{"compound": "RhIrB₂(100) surface", "space_group": "Pmma", "method": "DFT-r2SCAN", "E_ads of H₂O (r2SCAN) [eV]": -0.53}
{"compound": "Co23OsPt8", "space_group": "Amm2", "system": "(100) surface, slab: large", "method": "DFT-r2SCAN", "E_ads of H₂O (r2SCAN) [eV]": -0.69, "E_ads of NH₃ (r2SCAN) [eV]": -1.32, "H₂O adsorption energy minus NH₃ adsorption energy with the r2SCAN meta-GGA functional [eV]": 0.63}